Simulation summary

* tetragonal hafnium ruthenium antimonide Hf10RuSb5 (I422, #97), Mössbauer hyperfine parameters of 99Ru: DFT (r2SCAN) Ru isomer shift relative to Ru metal 0.02 mm/s, quadrupolar coupling constant at the Ru nucleus 0.56 mm/s, electric field gradient V_zz at Ru 7.22 ×10²¹ V/m², η_Q(Ru) 0.00
* orthorhombic La3SbSe6 (Cmc21, #36): r2SCAN+rVV10 electron band mass 1.10 m0
* MgNiF6 (R-3m): r2SCAN+U+rVV10 electron band mass 2.00 m0
* tetragonal K2NaVOF5 (I4mm, #107): r2SCAN+U net spin moment 0.10 μ_B/atom